PtY2As2 (space group P6_3mc) / r²SCAN / nearest-neighbour Pt–As distance 2.46 angstrom / nearest-neighbour Y–As distance 2.95 angstrom
Al4SnS7 (space group Pmn21) / r²SCAN / m_e* along c 0.59 m0 / electron effective mass along [010] 1.9 m0 / electron effective mass along the a axis 4.4 m0
Li4Cu2GaGe (space group P-4m2) / r²SCAN / (ρλ)_max (worst transport axis) 13.6 ×10⁻¹⁶ Ω m²
IrNd2NaO6 (space group P2_1/c) / r²SCAN / hole effective mass at 20° from the a axis 4.8 m0 / hole effective mass at 20° from the normal to the ab plane 12 m0
Ag3NbSe4 (space group P-43m) / r2SCAN+rVV10 / average Bader volume of Ag 23.3 Å3 / average Bader volume of Nb 14.9 Å3 / average Bader volume of Se 35.1 Å3
Al3Pd4Sc (space group R-3m) / r²SCAN / per-atom electron population of the occupied Sc(3d) states 1.7 / occupied Sc 3d band center relative to the Fermi level -3.04 eV / per-atom electron population of the occupied Pd(4d) states 9.3 / occupied Pd 4d band center relative to the Fermi level -3.99 eV / per-atom electron population of the occupied Al(3p) states 2.3 / occupied Al 3p band center relative to the Fermi level -3.86 eV
AgPbBr4 (space group P21/c) / r2SCAN+rVV10 / unscreened plasma energy of the conduction electrons 1.79 eV / smallest principal Drude plasma energy ħω_p 1.09 eV / lowest volume plasmon energy E_p 1.77 eV / above-plasmon transparency window width 0.00 eV / fraction of incident sunlight absorbed by an opaque specimen 79 % / daylight transmission at 10 nm thickness 86 %
In9Sc2Ca (space group P4/mmm) / r²SCAN / nearest-neighbour Sc–In distance 3.15 angstrom / minimum In–In interatomic distance 3.17 angstrom / nearest-neighbour Ca–In distance 3.22 angstrom
Ag4InGa (space group C2/m) / r²SCAN / R at λ = 450 nm 71 % / R at λ = 550 nm 71 % / R at λ = 633 nm 70 % / R at λ = 650 nm 70 %
GaV9GeSi (space group Pmm2) / r²SCAN / average Bader volume of V 11.7 Å3 / average Bader volume of Ga 16.9 Å3 / average Bader volume of Ge 18.2 Å3 / average Bader volume of Si 17.6 Å3
In3RhSc2YGe2 (space group Amm2) / r²SCAN / ε_2 at 0.5 eV excluding the intraband (Drude) term 15 / ε_2 at 0.75 eV excluding the intraband (Drude) term 8.3 / ε_2 at 1 eV excluding the intraband (Drude) term 16 / ε_2 at 1.25 eV excluding the intraband (Drude) term 20 / ε_2 at 1.5 eV excluding the intraband (Drude) term 23 / ε_2 at 2 eV excluding the intraband (Drude) term 20
ZnFe3Nb2 (space group P6_3/mmc) / r²SCAN / ε_2 at 0.5 eV excluding the intraband (Drude) term 115 / ε_2 at 0.75 eV excluding the intraband (Drude) term 66 / ε_2 at 1 eV excluding the intraband (Drude) term 48 / ε_2 at 1.25 eV excluding the intraband (Drude) term 44 / ε_2 at 1.5 eV excluding the intraband (Drude) term 37 / ε_2 at 2 eV excluding the intraband (Drude) term 27
Cs3MnO3 (space group P-1) / r²SCAN / Curie-Weiss temperature θ_CW -170 K
PdNi3LaB (space group P6/mmm) / r²SCAN / per-atom electron population of the occupied La(5d) states 2.3 / occupied La 5d band center relative to the Fermi level -3.18 eV / per-atom electron population of the occupied La(4f) states 0.3 / occupied La 4f band center relative to the Fermi level -2.37 eV / per-atom electron population of the occupied Ni(3d) states 8.8 / occupied Ni 3d band center relative to the Fermi level -2.20 eV
Au4Rb10Se (space group R-3m) / r²SCAN / intraband plasma frequency 1.35 eV / rms electron group velocity at E_F 2.33 ×10⁵ m/s / ρ_0λ product 67.8 ×10⁻¹⁶ Ω m² / lowest plasma frequency ω_p 0.85 eV / largest principal plasma frequency 1.54 eV / ρλ along the most favorable axis 52.5 ×10⁻¹⁶ Ω m²
Pt5Fe4W (space group P4/mmm) / r²SCAN / bulk modulus K 231 GPa
Ga2InI3 (space group I4/mmm) / r2SCAN+rVV10 shifted to the HSE06 gap / ordinary refractive index at 589 nm 3.32 / refractive index for 589 nm light polarised parallel to the c-axis 3.35
IrCa6Te2 (space group P-62m) / r2SCAN+rVV10 / ΔE_f -0.9 eV per atom
WZn2AgO6 (space group C2/m) / r²SCAN / energy above the convex hull 90 meV/atom / atomization energy per atom 4.64 eV per atom / mass per unit volume 7.09 g/cm³ / formation energy with SOC -1.548 eV per atom
UHICl (space group R3m) / HSE / calculated minimum direct band gap 2.30 eV
NiMgSr (space group Immm) / r²SCAN / real part of the dielectric constant at a wavelength of 633 nm -7.7 / ε_2 at 633 nm 15
Cu2La2O5 (space group P-1) / r2SCAN+U / per-atom electron population of the occupied La(5d) states 1.2 / lanthanum 5d band centre (filled states only, valence band top at zero) -2.91 eV / per-atom electron population of the occupied La(4f) states 0.2 / lanthanum 4f band centre (filled states only, valence band top at zero) -1.99 eV / per-atom electron population of the occupied Cu(3d) states 9.2 / copper 3d band centre (filled states only, valence band top at zero) -3.81 eV
MnMgY2C (space group P4/mmm) / r²SCAN / real part of the dielectric constant at a wavelength of 633 nm 2.6 / ε_2 at 633 nm 11
Hf3TiC4 (space group Cmmm) / r²SCAN / orbital-resolved DOS at E_F for Hf 5d (eV⁻¹ per Hf atom) 0.073 / orbital-resolved DOS at E_F for Ti 3d (eV⁻¹ per Ti atom) 0.13 / orbital-resolved DOS at E_F for C 2p (eV⁻¹ per C atom) 0.14